Simulation summary

With G0W0@ωB97X-D3(BJ)//ωB97X-D3(BJ), we obtain for gaseous SnH3(iPr) (name: trihydrido(isopropyl)tin) a binding energy of occupied level 1 (counted from the highest, with levels of like energy grouped) of 9.8 eV.
Calculations on one N2 molecule in glassy MgSiO3 with r²SCAN on r²SCAN+rVV10 geometries (remark: not checked against measurements; a learned potential made the glass) yield a solution energy at the lowest site (from the free gas, negative if bound, median over 5 cells) of 0.56 eV.
Calculations on the etch reaction BaF2(s) + 2 CH3OH(g) → Ba(OCH3)2(g) + 2 HF(g) of bulk crystalline BaF2 (space group Fm-3m) with RPBE//r²SCAN+rVV10 (remark: only r2SCAN+rVV10 has a lab check's verdict) yield an overall reaction energy per atom removed of 4.33 eV.
With HSE06, we obtain for a Ru(Al) center in ordered In0.25Al0.75As (space group P-43m, cubic) (chemically ordered alloy) an emission width at 300 K (hole capture at charge -1) of 0.25 eV.
With transition-state theory on rev-vdW-DF2 with r²SCAN+rVV10's prefactor, we obtain for a single Ga adatom on graphene (remark: the same calculation in r2SCAN+rVV10 missed its lab check on barriers; only a scale, as the barrier is under 3 kT) a rate per path of hopping in the easiest direction (100 °C) of 9.5e+10 s⁻¹, a rate per path of hopping in the easiest direction (250 °C) of 2.1e+11 s⁻¹ and a rate per path of hopping in the easiest direction (400 °C) of 3.3e+11 s⁻¹.
Calculations on As-doped diamond (Fd-3m) with [As] = 2.8×10²¹ cm⁻³ (1.56 at.% on C sites) (neutral dopants arranged periodically, cell fixed to the undoped r2SCAN cell) with r²SCAN (remark: the same calculation in HSE06 missed its lab check) yield a change from spin-orbit coupling in the optical effective mass (undoped host with as many electrons in rigid bands) of 0.0 %.
With PBEsol ΔSCF on HSE06 geometries, we obtain for a Zn atom (bonded to 4 O at 1.95 to 2.07 Å; 1.3 Å from the defect's centre; 0.7 Å into the amorphous In3GaZn2O8 from the interface) at an In vacancy with added 2 H (charge +1; 1.5 Å into the amorphous In3GaZn2O8 from the interface) in a stack of all-amorphous Al2O3-on-In3GaZn2O8 stack (remark: atoms' shifts narrowly missed their lab check; one small model of the interface; includes a wider rearrangement of the stack) a core-level Zn 2p binding-energy shift (relative to the mean line inside the amorphous In3GaZn2O8 without the defect) of 0.92 eV, an initial-state part of the Zn 2p shift (relative to the mean line inside the amorphous In3GaZn2O8 without the defect) of 0.48 eV and a final-state (screening) part of the Zn 2p shift (relative to the mean line inside the amorphous In3GaZn2O8 without the defect) of 0.44 eV.
With HSE06 ΔSCF on r²SCAN+rVV10 geometries, we obtain for a surface Si atom (bonded to 3 N, and to N of the adsorbate; 0.2 Å below the adsorbate-free surface's top heavy atom; one of 2 alike) beside reacted Ta(NMe2)5 (split into C8H23N4Ta (on N and Si), H (on N) and C2H6N (on Si)) on bare β-Si3N4 (0001) surface (surface coverage 0.67 nm⁻²) (remark: its lab check passed, but had no case like this; the surface is metastable, as it has a lower form; other products may be lower) a core-level Si 2p3/2 binding energy (from the vacuum level of the adsorbate-free surface, calibrated to one measured line) of 107.16 eV and a core-level Si 2p3/2 binding-energy shift (relative to the substrate's own line) of 0.35 eV.